DFT results

compound  space group  functional  remark  result
D023 MnPd3  I4/mmm  r²SCAN+DMFT at 600 K with a fixed double counting  with mostly assumed scattering  DMFT-calculated S²/ρ in the PM phase at 600 K 0.8 μW/(cm K²); electronic thermal conductivity κ$_{e}$ in the paramagnetic state at 600 K from DMFT 22.6 W m-1 K-1
Ba3InRu2O9  P63/mmc  r²SCAN+DMFT at 600 K  sensitive to the assumed scattering  DMFT-calculated S²/ρ in the PM phase at 600 K 2.9 μW/(cm K²)